Crystal, Case, Functional, Remark, Transition level above valence band of bixbyite In2O3 (0/-1) [eV]
interstitial H defect in the near-interface region of an amorphous Al2O3/bixbyite In2O3(001) stack, "depth 2.3 Å in bixbyite In2O3 (from interface 1), 1 O neighbours at q = +1, 2 In neighbours at q = -1", TASK, one site in one model; a metastable level in HSE06; its depth differs with its charge; the same calculation in HSE06 missed its lab check, 0.82